1. ScTi$_3$Zn$_4$ (P4/mmm, tetragonal): r²SCAN magnitude of e²qQ/h at the Zn site 2.77 MHz, highest ν$_{NQR}$(Zn) 0.828 MHz
2. Sr$_2$Fe$_2$F$_{10}$·H$_2$O (Cmce, orthorhombic): r²SCAN+U average QTAIM atomic volume of Sr 16.3 Å3, average QTAIM atomic volume of Fe 7.3 Å3, average QTAIM atomic volume of O 15.9 Å3, average QTAIM atomic volume of H 1.4 Å3, average QTAIM atomic volume of F 14.3 Å3
3. HgPu2Br6 (C2/m): HSE theoretical VBM–CBM gap 2.01 eV
4. CaMn$_2$F$_6$ (P4$_2$/mnm, tetragonal): r²SCAN+U average QTAIM atomic volume of Ca 11.7 Å3, average QTAIM atomic volume of Mn 10.3 Å3, average QTAIM atomic volume of F 15.7 Å3
5. CuMn$_5$(PO$_4$)$_4$ (P2$_1$, monoclinic): r²SCAN+U stiffness coefficient c$_{46}$ 2.6 GPa
6. VMoGe$_4$ (C2/m, monoclinic): r²SCAN (remark: metallic, and in good metals electrons carry most of the heat) electronic thermal conductivity κ$_e$ at 300 K estimated using the Wiedemann-Franz law 33 W/(m K), K/G 1.15, longitudinal sound velocity v$_L$ 6.28 km/s, v$_t$ 3.98 km/s, mean sound speed 4.38 km/s, θ$_D$ 531 K, minimal lattice thermal conductivity (k$_{min}$) 1.3 W/(m K)
7. La$_6$Sb$_3$P$_2$Se (C2/m, monoclinic): r²SCAN+rVV10 bandwidth of hyperbolic dispersion 0.00 eV, mean ε2 over 800–2500 nm (interband only, no Drude term) 2.6
8. MnH2P3O10·2H2O (#13): HSE largest unsigned sphere-projected magnetic moment among manganese sites 3.34 Bohr magnetons